Computed values

Q: What does PBE give for ordered Al₀.₅Ga₁.₅NP (P3m1, No. 156) (remark: doubtful: it includes the strain energy of another functional's geometry)?
A: The energy of mixing ΔE_mix (reference states: Al₂NP and Ga₂NP, both in space group P3m1) is 25.57 meV/atom.

Q: What does PET-OMAD-S (machine-learned potential) give for ordered Al₁.₅Ga₀.₅NP (P3m1, No. 156) (remark: doubtful: the cell and its end members may not have kept one structure)?
A: The energy of mixing ΔE_mix (reference states: Al₂NP and Ga₂NP, both in space group P3m1) is 29.87 meV/atom.